Simulation summary

r²SCAN predicts that a Ga atom (bonded to 4 O; 2.98 Å from the defect) at interstitial H (charge +1; as a hydroxyl; nearest metals Zn at 2.4 Å, In at 2.7 Å, Zn at 2.9 Å, Ga at 3.0 Å and Zn at 3.0 Å) in a-InGaZnO$_4$ (cooling rate 3 K/ps) (remark: such values missed their lab check; a learned potential made the glass; includes a lasting rearrangement of the glass) has a NQCC C_Q for Ga-71 of -23.2 MHz and an asymmetry η$_Q$ of the quadrupole coupling tensor of 0.86.